{"formula": "amorphous SiO2 surface bearing 4.1 OH groups per nm²", "case": "reaction O-[C5H15N2Si]* + Hf(NMe2)4 → O-Hf(NMe2)3* + [C5H15N2Si]NMe2 (Hf(NMe2)4 = tetrakis(dimethylamido)hafnium) at a full inhibitor layer of tris(dimethylamino)(methyl)silane (bound by SiMe(NMe2)3 + H* → SiC5H15N2* + C2H7N; 1.4 per nm²), less one molecule per cell,, at a gas pressure of 10 Pa, in a 1.45 nm² simulation cell", "xc": "transition-state theory on optB88-vdW//r2SCAN+rVV10", "remark": "not checked against measurements; one patch of a glass that a learned potential made; the slab has a lower form; with estimated vibrations", "log10 of the net rate per site in s⁻¹ at 150 °C, ignoring competing reactions": -14.8, "log10 of the net rate per site in s⁻¹ at 250 °C, ignoring competing reactions": -11.1, "log10 of the net rate per site in s⁻¹ at 350 °C, ignoring competing reactions": -10.1}
{"formula": "amorphous Si3N4 with 4.3 NH2 and 4.3 NH per nm²", "case": "reaction Ru(dmbd)(CO)3 → Ru(dmbd)(CO)2* + CO (Ru(dmbd)(CO)3 = tricarbonyl(2,3-dimethylbutadiene)ruthenium) at a full inhibitor layer of butanal (bound by butanal → C4H8O*; 0.9 per nm²), 1.16 nm² cell, gas at 10 Pa", "xc": "transition-state theory on rev-vdW-DF2//r2SCAN+rVV10", "remark": "not checked against measurements; a spectator ligand has slipped on or left its metal; from a constrained structure, not a true saddle; its edge-sharing tetrahedra may be unusually reactive; one patch of a glass that a learned potential made; the constraint may raise the top; the slab has a lower form; the true top may be higher; with estimated vibrations", "log10 of the net rate per site in s⁻¹ at 150 °C, ignoring competing reactions": -16.9, "log10 of the net rate per site in s⁻¹ at 250 °C, ignoring competing reactions": -13.7, "log10 of the net rate per site in s⁻¹ at 350 °C, ignoring competing reactions": -11.5}
{"formula": "amorphous HfO2 with 6.7 OH per nm²", "case": "reaction O-H* + HfCl4 → O-HfCl3* + HCl at a full inhibitor layer of butylphosphonic acid (bound by BuPO3H2 + OH* → PC4H10O3* + H2O; 3.3 per nm²), less one molecule per cell,, 1.19 nm² cell, gas at 10 Pa", "xc": "transition-state theory on rev-vdW-DF2//r2SCAN+rVV10", "remark": "not checked against measurements; an unconfirmed saddle; one patch of a glass that a learned potential made; with estimated vibrations", "log10 of the net rate per site in s⁻¹ at 150 °C, ignoring competing reactions": 4.2, "log10 of the net rate per site in s⁻¹ at 250 °C, ignoring competing reactions": 4.1, "log10 of the net rate per site in s⁻¹ at 350 °C, ignoring competing reactions": 4.1}
{"formula": "amorphous Al2O3 surface bearing 7.2 OH groups per nm²", "case": "reaction MoF6 → MoF5* + F* at a full inhibitor layer of (dimethylamino)trimethylsilane (bound by SiMe3(NMe2) + H* → SiC3H9* + C2H7N; 2.7 per nm²), at a gas pressure of 10 Pa, in a 1.11 nm² simulation cell", "xc": "transition-state theory on rev-vdW-DF2//r2SCAN+rVV10", "remark": "not checked against measurements; one patch of a glass that a learned potential made; the slab has a lower form; with estimated vibrations", "log10 of the net rate per site in s⁻¹ at 250 °C, ignoring competing reactions": -22.6, "log10 of the net rate per site in s⁻¹ at 400 °C, ignoring competing reactions": -17.8, "log10 of the net rate per site in s⁻¹ at 550 °C, ignoring competing reactions": -15.2}
{"formula": "bare Ru(0001) surface", "case": "reaction Hf(OtBu)4 → Hf(OtBu)3* + OtBu* (Hf(OtBu)4 = tetrakis(tert-butoxo)hafnium) at a full inhibitor layer of acetylacetone (enol) (bound by Hacac → C5H7O2* + ½ H2; 2.5 per nm²), at a gas pressure of 10 Pa, in a 1.57 nm² simulation cell", "xc": "transition-state theory on rev-vdW-DF2//r2SCAN+rVV10", "remark": "not checked against measurements; an unconfirmed saddle; the inhibitors move aside, over an unknown barrier; the product can fall back, so it assumes a further step that takes 1 s; with estimated vibrations", "log10 of the net rate per site in s⁻¹ at 150 °C, ignoring competing reactions": -24.2, "log10 of the net rate per site in s⁻¹ at 250 °C, ignoring competing reactions": -20.6, "log10 of the net rate per site in s⁻¹ at 350 °C, ignoring competing reactions": -19.2}
{"formula": "TiN(111) capped by 1 ML O in the next-layer N positions, with one in three O bearing H", "case": "reaction O-H* + HfCp2Cl2 → O-Hf(C5H5)2Cl* + HCl (HfCp2Cl2 = dichlorobis(cyclopentadienyl)hafnium), at a gas pressure of 10 Pa, in a 0.93 nm² simulation cell", "xc": "transition-state theory on optB88-vdW//r2SCAN+rVV10", "remark": "r2SCAN+rVV10 missed its lab check on sticking probabilities; a lower path may exist", "log10 of the net rate per site in s⁻¹ at 150 °C, ignoring competing reactions": -6.1, "log10 of the net rate per site in s⁻¹ at 250 °C, ignoring competing reactions": -5.5, "log10 of the net rate per site in s⁻¹ at 350 °C, ignoring competing reactions": -5.0, "log10 of the net rate per site in s⁻¹ at 450 °C, ignoring competing reactions": -4.7}
{"formula": "bare Mo(110) surface", "case": "reaction MoO2(acac)2 → C10H13MoO6* + H* (by C-H scission; MoO2(acac)2 = bis(acetylacetonato)dioxomolybdenum), at a gas pressure of 10 Pa, in a 1.54 nm² simulation cell", "xc": "transition-state theory on rev-vdW-DF2//r2SCAN+rVV10", "remark": "this method missed its lab check on sticking probabilities; other bonds change too; the adsorbed molecule has a nearly broken bond", "log10 of the net rate per site in s⁻¹ at 150 °C, ignoring competing reactions": 4.2, "log10 of the net rate per site in s⁻¹ at 250 °C, ignoring competing reactions": 4.1, "log10 of the net rate per site in s⁻¹ at 350 °C, ignoring competing reactions": 4.1, "log10 of the net rate per site in s⁻¹ at 450 °C, ignoring competing reactions": 4.0}
{"formula": "bare W(110) surface", "case": "reaction Ru(EtCp)2 → Ru(EtCp)* + EtCp* (Ru(EtCp)2 = bis(ethylcyclopentadienyl)ruthenium) at a full inhibitor layer of butanethiol (bound by BuSH → C4H9* + S* + ½ H2; 2.7 per nm²), at a gas pressure of 10 Pa, in a 1.48 nm² simulation cell", "xc": "transition-state theory on r2SCAN+rVV10", "remark": "not checked against measurements; a structure isn't fully relaxed; from a constrained structure, not a true saddle; the final products' energy is unknown; the inhibitors move aside, over an unknown barrier; with estimated vibrations", "log10 of the net rate per site in s⁻¹ at 150 °C, ignoring competing reactions": -41.4, "log10 of the net rate per site in s⁻¹ at 250 °C, ignoring competing reactions": -33.8, "log10 of the net rate per site in s⁻¹ at 350 °C, ignoring competing reactions": -28.6}